First-principles data

## CoMn₄Ti₅ [P4/mmm, No. 123]
SevenNet-l3i5 (machine-learned potential) results
lowest q = 0 optical phonon frequency ν_opt (minus sign if imaginary): 64.72 cm⁻¹

## ZrHf₅Sc₂N₈ [I4/mmm, No. 139]
N12 results
DOS near E_F (about ±0.4 eV): 0.283 states/eV per atom
excess enthalpy over a mechanical mixture of Pm-3m ScZr₃N₄ and Pm-3m ScHf₃N₄: -1.871 meV per atom

## SnIrNp [P-62m, No. 189], (10-10)-oriented surface, 12.6 Å thick layer
DFT (PBEsol) results
calculated E_g: 0.00 eV

## LiLa2FeO6 [R-3], Zn substituting for Fe, 1 in 4
r2SCAN meta-GGA results
remark: not the ground state
cell spin magnetic moment: 12 Bohr magnetons
largest local spin magnetic moment μ_spin: 2.446 Bohr magnetons